DFT-HSE06 predicts that a neutral O vacancy (site 2 of 2) in ZnC4H4O4 (C2) (52-atom cell) has a theoretical largest energy gap near the Fermi level of 4.638 eV and a theoretical energy of the lowest unoccupied state relative to the highest occupied state of 4.638 eV.

DD-RSH-CAM predicts that a neutral missing O atom (VO) (site 3 of 3) in B-Ta<sub>2</sub>O<sub>5</sub> (No. 15) (28-atom cell) has a theoretical largest energy gap near the Fermi level of 2.947 eV and a theoretical energy of the lowest unoccupied state relative to the highest occupied state of 1.705 eV. Measurements on undoped Ta2O5 (phase not stated) find a band gap of 3.9 eV.